Simulation summary

With r2SCAN, we obtain for NiScAs [F-43m, no. 216] an E_above_hull of 7 meV atom⁻¹, a cohesive energy of 4.93 eV per atom and a density of 6.10 g cm⁻³.
With r2SCAN, we obtain for GaNiScN [P4/nmm, no. 129] a real part of the dielectric constant at a wavelength of 633 nm of 5.4 and an imaginary part of the dielectric constant at a wavelength of 633 nm of 16.
With r2SCAN, we obtain for Pt2Y6S [P2_1/c, no. 14] a local magnetic moment on Pt of 0.03 μB.
Calculations on La3CaS4 [Pm-3m, no. 221] with r²SCAN+rVV10 yield an ε″ (interband, 0.5 eV) of 6.6, an ε″ (interband, 0.75 eV) of 6.2, an ε″ (interband, 1 eV) of 1.5, an ε″ (interband, 1.25 eV) of 0.99, an ε″ (interband, 1.5 eV) of 0.97 and an ε″ (interband, 2 eV) of 1.3.
With r2SCAN, we obtain for Sn6Au4La [I-42m, no. 121] a reflectivity (450 nm) of 65 %, a reflectivity (550 nm) of 65 %, a reflectivity (633 nm) of 66 % and a reflectivity (650 nm) of 66 %.
With r²SCAN+rVV10, we obtain for C10H15N3OS [P-1] an electric field gradient Vzz at O of -13.6 ×10²¹ V/m², a η of the EFG at O of 0.57, a size of the O NMR quadrupolar coupling CQ of 8.42 MHz, a highest ν_NQR(O) of 2.39 MHz, an electric field gradient Vzz at S of -22.1 ×10²¹ V/m² and a η of the EFG at S of 0.77.
With r2SCAN, we obtain for MnMoNb2 [Pmma, no. 51] a mean Bader charge on niobium atoms of 0.55 e, a mean Bader charge on molybdenum atoms of -0.65 e and a mean Bader charge on manganese atoms of -0.46 e.
With r²SCAN + spin-orbit coupling, we obtain for PbLi10Si2O10 [C2/m, no. 12] a magnitude of the valence-band spin splitting of 0.00 meV, a linear spin-splitting coefficient for holes of 0.00 eV Å, a spin-splitting energy ΔE (CB) of 0.00 meV and a linear spin-splitting coefficient of the conduction band of 0.00 eV Å.
With r²SCAN+U, we obtain for CrPbCsF6 [Imma, no. 74] an electron effective mass for density of states calculations of 11 m_e, an effective density of states in the conduction band at 300 K of 8.8e+20 cm^-3, an energy separation to the next conduction band of the same spin of 0.64 eV, a hole mass of 5.8 m_e, a m*_DOS,h of 4.0 m_e and a NV (300 K) of 2e+20 cm^-3.
With r2SCAN, we obtain for InTi4Hf [Cmmm, no. 65] a width of the hyperbolic frequency range of 0.00 eV and an avg. Im ε_inter for λ from 800 to 2500 nm of 41.
With r²SCAN+rVV10, we obtain for C3H10N9NaO5 [Pc] a m*_DOS,h of 9.0 m_e, a NV (300 K) of 6.8e+20 cm^-3 and a VB1–VB2 splitting of 0.00 eV.
With r²SCAN+rVV10, we obtain for Nb3SI4Br3 [P3m1] an electron effective mass for density of states calculations of 5.2 m_e, an effective density of states in the conduction band at 300 K of 2.9e+20 cm^-3, an energy of the next conduction band above the lowest one of 0.74 eV, a hole mass of 6.7 m_e, a m*_DOS,h of 15 m_e and a NV (300 K) of 1.5e+21 cm^-3.
With r2SCAN, we obtain for potassium aurate (KAuO2) [Pmmm, no. 47] a pressure coefficient of the band gap dE_g/dP of 3.8 meV/GPa, a computed band-gap deformation potential dE_g/d ln V of -0.17 eV, a computed derivative of the smallest direct gap with respect to ln V of -0.39 eV and a bulk modulus (K) of 44.5 GPa.
Calculations on Hf2Ce2O5Se2 [I4/mmm, no. 139] with r2SCAN yield a conduction-band effective mass of 1.30 m_e.
With r2SCAN, we obtain for Zr2PdGe2 [P4/mbm] a product of resistivity and electron mean free path along the least favourable axis of 25.9 ×10⁻¹⁶ Ω m².
Calculations on nickel trifluoride (NiF3) [C2/m, no. 12] with r²SCAN+U+rVV10 yield a me* along [101] of 2.3 m_e and an electron effective mass along b of 5.1 m_e.